DFT results

At the r2SCAN+U level, Sr2MnSbO6 in I4/m shows a mass density of 5.95 g/cm^3. According to r²SCAN, YIrCd2 in #63 has a mass density of 9.80 g/cm^3, an E_compound − E_competing phases of 61 meV per atom, a cohesive energy (E_coh) of 3.78 eV per atom and a density of states at the Fermi level of 0.55 per eV per atom. According to HSE06, In11TiW12O48 in #65 has a mass density of 8.30 g/cm^3 and an E_compound − E_competing phases of 78 meV per atom. According to r2SCAN+rVV10, Ba5GaI4 in I4/m has a mass density of 4.91 g/cm^3, an E_compound − E_competing phases of 2 meV per atom, a cohesive energy (E_coh) of 3.41 eV per atom and a density of states at the Fermi level of 0.34 per eV per atom. According to r2SCAN+rVV10, U2C2Se in #15 has a mass density of 10.80 g/cm^3, an E_compound − E_competing phases of -84 meV per atom, a cohesive energy (E_coh) of 6.83 eV per atom and a density of states at the Fermi level of 0.52 per eV per atom. At the r²SCAN level, Cs3KEu4Mo8O32 in F222 shows a mass density of 4.97 g/cm^3, an E_compound − E_competing phases of 6 meV per atom and a cohesive energy (E_coh) of 5.56 eV per atom. At the r2SCAN+rVV10 level, AgCd3InS5 in #1 shows a mass density of 4.83 g/cm^3, an E_compound − E_competing phases of 8 meV per atom and a cohesive energy (E_coh) of 3.21 eV per atom. At the PBEsol level, La4Sb3 in #220 shows a mass density of 6.99 g/cm^3, an E_compound − E_competing phases of -27 meV per atom and a density of states at the Fermi level of 1.12 per eV per atom. According to r2SCAN+U, CaMgTi2O6 in R3 has a mass density of 3.83 g/cm^3 and an E_compound − E_competing phases of 32 meV per atom. At the r²SCAN level, Zr3Pb in #82 shows a mass density of 8.27 g/cm^3, an E_compound − E_competing phases of 38 meV per atom, a cohesive energy (E_coh) of 5.19 eV per atom and a density of states at the Fermi level of 1.11 per eV per atom. At the r²SCAN level, ordered CuGaTe1.5S0.5 in #5 shows a mass density of 5.68 g/cm^3, an E_compound − E_competing phases of 30 meV per atom and a cohesive energy (E_coh) of 3.31 eV per atom. According to r²SCAN, Ca3Rh4Ge4 in #217 has a mass density of 6.32 g/cm^3, an E_compound − E_competing phases of 19 meV per atom, a cohesive energy (E_coh) of 4.79 eV per atom and a density of states at the Fermi level of 0.38 per eV per atom. At the r²SCAN level, Co2BeSi in #225 shows a mass density of 6.85 g/cm^3, an E_compound − E_competing phases of -53 meV per atom, a cohesive energy (E_coh) of 4.98 eV per atom and a density of states at the Fermi level of 0.28 per eV per atom. At the r²SCAN level, AgCuGa2O4 in #187 shows a mass density of 6.81 g/cm^3, an E_compound − E_competing phases of 31 meV per atom and a cohesive energy (E_coh) of 4.44 eV per atom. According to r²SCAN, Pt5P2 in #15 has a mass density of 15.92 g/cm^3, an E_compound − E_competing phases of -105 meV per atom, a cohesive energy (E_coh) of 5.45 eV per atom and a density of states at the Fermi level of 0.40 per eV per atom. According to r2SCANh, GaTi7O16 in #71 has a mass density of 4.44 g/cm^3 and an E_compound − E_competing phases of 81 meV per atom.